DFT results

With r2SCAN, we obtain for a germanium–sodium defect pair (Ge_Si–Na_i) in α-quartz silicon dioxide (net charge +1 e) a Bader charge of O (one atom 3.3 Å from the defect's centre) of -1.44 e, a Bader charge of Si (mean over 2 atoms 3.4 Å from the defect's centre) of 3.25 e, a Bader charge of O (one atom 3.4 Å from the defect's centre) of -1.64 e, a Bader charge of Si (one atom 3.9 Å from the defect's centre) of 3.25 e, a Bader charge of O (one atom 4.0 Å from the defect's centre) of -1.64 e and a Bader charge of Si (one atom 4.0 Å from the defect's centre) of 3.25 e.